Computed values

We ran G₀W₀@HSE06 with spin-orbit coupling on Ca2Pb (space group Pnma) (start: HSE06) and found that its G₀W₀ margin of the topological class is 0.38 eV and its E_inv (G0W0, negative for inverted bands) is 0.38 eV.

We ran r2SCAN on Mo₃O₇F₂ (space group #40) and found that its net magnetic moment μ is 0.0 μB per atom.

When Sr2CrVO6 (space group Fm-3m) is calculated with r²SCAN+U, the formation enthalpy is -2.9 eV per atom.

When RhCoFe₂ (space group #123) (start: r²SCAN) is calculated with G₀W₀@r²SCAN, the inelastic lifetime τ of 2 eV electrons in the G0W0 approximation is 2.6 fs, the electron λ_inel (2 eV, G₀W₀) is 1.1 nm, the G0W0 quasiparticle lifetime of holes 2 eV below the Fermi level is 11.2 fs, the hot-hole inelastic mean free path λ_h at 2 eV from one-shot GW is 2.6 nm, the electron λ_inel (5 eV, G₀W₀) is 1.2 nm and the G₀W₀ majority-to-minority electron IMFP ratio λ↑/λ↓ at 2 eV is 25.9.